Calculated properties

AgS in C2/c, monoclinic by WC => electronic density of states near the Fermi level (within about 0.4 eV) 0.395 states/eV per atom
Ag$_{2}$InAlS$_{2}$TeSe in P1, triclinic by PET-MAD-S 1.6 (machine-learned potential) => lowest optical phonon frequency at Γ (imaginary shown as negative) 26.63 1/cm